Simulation summary

Q: What does vdW-DF3-opt1 give for Pd5P (palladium phosphide) (No. 67)?
A: The volume is 14.6 A^3/atom.

Q: What does r²SCAN+SOC give for the Ta-Nb-Mo compound TaNb2Mo13 (No. 123)?
A: The volume is 16.0 A^3/atom.